the reactant complex of the gas-phase silylation AlH(CH3)2 + SiH2Cl2 → Al(SiHCl2)(CH3)2 + H2 (singlet) was studied in PBE0-D3(BJ)//ωB97X-D3(BJ) (remark: not checked against measurements), where its enthalpy minus the summed enthalpies of the isolated reactants, all at 298 K equals -36.2 kJ/mol. Within DFT-r2SCAN, cubic boron nitride (#216) (in tension along [100], other stresses relaxed) is found to have an elastic strain energy per atom under a tensile strain of 1% of 1.4 meV per atom, an elastic strain energy per atom under a tensile strain of 2.5% of 8.7 meV per atom, an elastic strain energy per atom under a tensile strain of 5% of 34.4 meV per atom, an elastic strain energy per atom under a tensile strain of 7.5% of 76.8 meV per atom, an elastic strain energy per atom under a tensile strain of 10% of 135.2 meV per atom and an elastic strain energy per atom under a tensile strain of 12.5% of 208.7 meV per atom. Within harmonic transition-state theory on rev-vdW-DF2, the reaction CH2CNH* → CH2CN* + H* on Si-terminated CoSi2(111) (remark: this method missed its lab check on barriers) is found to have a 200 °C forward rate constant, log10(k/s⁻¹) of -0.6, a 300 °C forward rate constant, log10(k/s⁻¹) of 1.7, a 400 °C forward rate constant, log10(k/s⁻¹) of 3.4, a base-10 logarithm of the per-site reverse rate constant in s⁻¹ at 300 °C and unit coverages of 5.4 and a reactive sticking coefficient at 300 °C (log10) of 0.0. A Zn atom (neighbours O at 1.93, 1.98, 1.99 and 2.04 Å; nearest metal Zn at 3.17 Å; 2.86 Å from the defect) at interstitial H (charge 0; as H on metal; nearest metals Zn at 1.7 Å, Zn at 2.4 Å, Ga at 2.6 Å, Zn at 2.9 Å and Ga at 3.0 Å) in amorphous Ga-Zn-O with Ga:Zn = 1:1 was studied in DFT-r2SCAN (remark: a learned potential made the glass; this form is never the stable one in HSE06), where its s contribution to the local spin moment in the PAW sphere equals -0.001 electrons, its p-orbital spin population in the atom's PAW sphere equals -0.001 electrons and its net spin of d character in the atom's projector augmented-wave sphere equals 0.001 electrons. Ti solute in orthorhombic nickel monosilicide (#62) (rich limits set by the pure elements or spontaneous vacancies, ignoring other compounds) was studied in DFT-r2SCAN (remark: this method missed its lab check; this route is in doubt), where its activation energy for Ni-vacancy-mediated diffusion at equilibrium under Ni-rich conditions, referenced to the most stable site equals 5.72 eV and its equilibrium Ea for Ni-vacancy-assisted diffusion from the ground-state site, Si-rich equals 3.00 eV. Within LAK on r²SCAN geometries, an O atom (bonded to 1 In, 1 Ga and 1 Zn; 3.62 Å from the defect) at an O vacancy holding one H (charge +1; as H on metal; the missing O was bonded to 1 Ga and 2 Zn; nearest metals Ga at 1.8 Å, Zn at 1.9 Å, Zn at 2.3 Å, Zn at 2.6 Å and Ga at 3.3 Å) in amorphous In-Ga-Zn-O (In:Ga:Zn = 1:3:6) (remark: such values missed their lab check; a learned potential made the glass) is found to have a C_Q(¹⁷O) of 4.80 MHz. Within scalar-relativistic r²SCAN, the V–As pair (neutral atoms, isolated) (lowest electronic state found, spin-unrestricted) is found to have a 2M_S at R = 0.6 Å of 0.00, a 2M_S at R = 0.7 Å of 0.00, a 2M_S at R = 0.8 Å of 0.00, a 2M_S at R = 0.9 Å of 0.00, a 2M_S at R = 1 Å of 2 and a 2M_S at R = 1.1 Å of 4. AlN (wurtzite), Mg content 33.3% and Ta content 16.7% of cation sites (stress-free, one quasi-random Al24Mg16Ta8N48 cell, single domain) was studied in DFT-PBEsol (remark: the same calculation in r2SCAN+rVV10 missed its lab check; functionals disagree widely), where its effective thin-film piezoelectric constant d33,f, clamped in plane, along c equals 30.65 pm/V. Within r²SCAN+rVV10//rev-vdW-DF2, the conversion of Ta(CH₃C(CH₂)CH₃)Br₄* to TaBr₄* plus CH₃C(CH₂)CH₃* on the Al₃Ta(110) slab terminated by aluminum (remark: this method puts whole depositions too far uphill) is found to have an energy change of the surface reaction, each species adsorbed on its own of -0.84 eV. Within HSE06 on r²SCAN geometries, a Ga atom (bonded to 6 O at 1.95 to 2.05 Å) in amorphous In-Ga-Zn oxide (In:Ga:Zn = 2:2:1) (defect-free, quenched sample 7) (remark: such values missed their lab check; a learned potential made the glass; the sign means little, as η is near 1) is found to have a ⁷¹Ga quadrupole coupling constant (C_Q) of -5.2 MHz. H₂S adsorbed on H-terminated Ge(111), with one H on each top Ge atom (coverage 0.80 per nm², intact) was studied in r²SCAN+rVV10, where its net atoms-in-molecules (Bader) charge on the adsorbate equals -0.01 e and its adsorbate-induced shift of the vacuum level equals 0.05 eV. A Ga atom (bonded to 4 O; 2.25 Å from the defect) at interstitial H (charge -1; as a hydroxyl; nearest metals Ga at 2.2 Å, Ga at 2.5 Å, Ga at 2.7 Å, Zn at 2.8 Å and In at 3.0 Å) in amorphous InGaZnO4 was studied in DFT-r2SCAN (remark: not checked against measurements; a learned potential made the glass; metals trap two of the electrons, and in HSE06 such forms are almost never as stable as charge +1; includes a lasting rearrangement of the glass; without the cell's charged background, about 0.2 eV higher per unit of positive charge; with the core hole its sign may differ), where its Ga 1s XPS binding energy shift (initial-state approximation) referenced to the mean of all Ga sites in the defect-free film equals -0.27 eV and its initial-state Ga 1s core-level binding energy shift relative to the same atom in the defect-free structure equals -0.48 eV. HNMe2 adsorbed on amorphous Si2N2O with 1.7 NH2, 3.4 OH and 3.4 NH per nm² (coverage 0.85 per nm², intact) was studied in HSE06-D3//r²SCAN+rVV10 (remark: not checked against measurements; one small patch, and a learned potential made the glass; the surface is metastable, as it has a lower form), where its adsorption energy E_ads (negative = exothermic) equals -0.79 eV. The reaction C5H7O2* + H2 → Hacac + H* at a full inhibitor layer of acetylacetone (enol) (bound by Hacac → C5H7O2* + ½ H2; 3.4 per nm²) on bare TiN(100) (1.78 nm² cell, gas at 10 Pa) was studied in transition-state theory on r²SCAN+rVV10 (remark: this method missed its lab check on layers' densities and losses), where its activation energy of the reaction from the adsorbed state, from the local Arrhenius slope at 250 °C equals 1.21 eV, its log10 of the pre-exponential factor for the reaction from the adsorbed state in s⁻¹ at 250 °C equals 11.8, its decadic logarithm of the rate coefficient in s⁻¹ for reaction out of the adsorbed state at 250 °C equals 0.2, its log10 of the backward rate constant (s⁻¹) at 250 °C equals 12.7, its kB T² d ln k_des/dT for the gaseous product at 250 °C equals 1.16 eV and its lg(A/s⁻¹), desorption of the gaseous product, T = 250 °C equals 19.5. Within DFT-HSE06, the V(Si)–Ga(Si) center in diamond cubic silicon (#227) (charge -1, spin 1, about C3v symmetry, nucleus: Si with 4 Si at 2.36 to 2.37 Å, 3.97 Å from the atom with the most spin, mean of 6 alike) (remark: the isotropic part lacks core polarization) is found to have a ²⁹Si HFC Axx (principal value of smallest magnitude) of -9.73 MHz, a middle principal silicon-29 HFC value by magnitude of -10.0 MHz and a ²⁹Si principal hyperfine coupling constant of largest magnitude of -16.0 MHz. gaseous SbMe2(NHMe)⁺ (doublet, cation of: dimethyl(methylamido)antimony) was studied in ωB97X-D3(BJ), where its net atomic charge of antimony in the Hirshfeld scheme equals 0.62 e, its Hirshfeld charge per methyl ligand equals 0.08 e, its Hirshfeld charge on the methylamido ligand equals 0.20 e, its integrated spin density on the Sb atom (Hirshfeld partitioning) equals 0.38, its Hirshfeld spin density on each methyl ligand equals 0.1 and its Hirshfeld spin population on the methylamido ligand equals 0.43. Within DFT-r2SCAN, Si on Mo's site in a stack of amorphous Al2O3 between Mo(110) electrodes (in the electrode's outer plane at interface 1, at a site bonded to 3 Al + 10 Mo, 8.9×10¹³ per cm²) (remark: one site in one model; includes a wider rearrangement of the stack; only its sign was checked against measurements) is found to have an electron barrier shift (positive for an increase in effective work function) of -0.43 eV. AlN (wurtzite), Zn content 16.7% and Hf content 16.7% of cation sites ((0001) film at +1% biaxial strain, one quasi-random Al32Zn8Hf8N48 cell) was studied in DFT (LDA) (remark: the same calculation in HSE06 missed its lab check), where its calculated bandgap energy (counting any defect levels) equals 2.02 eV. The ligand transfer F* + SiCl4 → Cl* + SiFCl3, which hands Cl to a top Si atom (originally bonded to 3 O and 1 F) on am-SiO₂ with 4.1 F per nm² of surface (1.45 nm² cell) was studied in r²SCAN+rVV10 (remark: one patch of a glass that a learned potential made), where its r(Cl-Si) at the TS, bond formed equals 2.28 Å, its r(Si-F) at the TS, bond formed equals 1.96 Å, its r(Si-Cl) at the TS, bond broken equals 2.22 Å, its r(F-Si) at the TS, bond broken equals 1.82 Å and its minimum possible magnitude of the TS imaginary frequency equals 104 cm⁻¹. Within transition-state theory on HSE06-D3(BJ)//r²SCAN+rVV10, tetrakis(dimethylamido)titanium adsorbed on a full inhibitor layer of acetylacetone (enol) (bound by Hacac + NH2* → C5H7O2* + NH3; 3.4 per nm²), less one molecule per cell, on amorphous Si₃N₄ surface with 4.3 NH₂ nm⁻² and 4.3 NH nm⁻² (1.16 nm² cell, gas at 10 Pa) (remark: not checked against measurements; one patch of a glass that a learned potential made; the slab has a lower form; with estimated vibrations) is found to have a log10(θ) at adsorption-desorption equilibrium for the intact molecule, 250 °C, reactions ignored of -12.4. Within r²SCAN+rVV10, wurtzite Al0.67Sc0.33N with Ca on 8.33% of the cation sites and O on 8.33% of the anion sites (stress-free, one quasi-random Al28Sc16Ca4N44O4 cell, uniform polarization reversal through the layered hexagonal structure) is found to have a transition-state cell volume normalised by the number of cation sites of 22.83 Å³, a saddle-point c/a ratio of 1.262 and a calculated bandgap energy (at the transition state) of 1.90 eV. Within r²SCAN ΔSCF on r²SCAN+rVV10 geometries, a C atom (bonded to 3 H and Al, and to Hf of the surface) of intact adsorbed AlMe2(OiPr) on hydroxylated monoclinic HfO2(-111), with 2.3 terminal OH and 2.3 bridging OH per nm² (coverage 0.76 per nm²) (remark: not checked against measurements) is found to have a C 1s photoelectron binding-energy shift ΔEb, taking C bonded to 3 H and Al in gaseous Me2Al(O-i-Pr) as zero of -1.50 eV, an initial-state part of the C 1s shift (relative to C bonded to 3 H and Al in gaseous AlMe2(OiPr)) of -0.01 eV and a final-state (screening) part of the C 1s shift (relative to C bonded to 3 H and Al in gaseous AlMe2(OiPr)) of -1.49 eV. The reaction O-H* + HfCl4 → O-HfCl3* + HCl at a full inhibitor layer of 3-hexyne (bound by hexyne + H* → C6H11*; 2.7 per nm²) on amorphous MoO₃ surface bearing 4.1 OH groups per square nanometer, a model of the native oxide on Mo metal (1.46 nm² cell, gas at 10 Pa) was studied in transition-state theory on r²SCAN+rVV10 (remark: not checked against measurements; from a constrained structure, not a true saddle; one patch of a glass that a learned potential made; the products lie above the transition state; with estimated vibrations), where its log10 of the pre-exponential factor for the reaction from the adsorbed state in s⁻¹ at 250 °C equals 13.1 and its decadic logarithm of the rate coefficient in s⁻¹ for reaction out of the adsorbed state at 250 °C equals 5.2. Sc(acac)3 adsorbed on Al/Sc-terminated Al3Sc(111) (acac: acetylacetonate) was studied in r²SCAN+rVV10//rev-vdW-DF2 (remark: the same calculation in rev-vdW-DF2 missed its lab check on binding energies), where its ΔG_ads (harmonic approximation, 200 °C, 10 Pa) equals -1.36 eV, its ΔG_ads (harmonic approximation, 300 °C, 10 Pa) equals -0.98 eV and its ΔG_ads (harmonic approximation, 400 °C, 10 Pa) equals -0.60 eV.